First-principles data

We ran r2SCAN+rVV10 on a silver substitutional on aluminum in cubic aluminum antimonide and found that its Bader charge of the Ag atom (defect charge 0) is -0.11 e, its Bader charge of the Ag atom (defect charge -1) is -0.14 e and its Bader charge of the Ag atom (defect charge -2) is -0.16 e.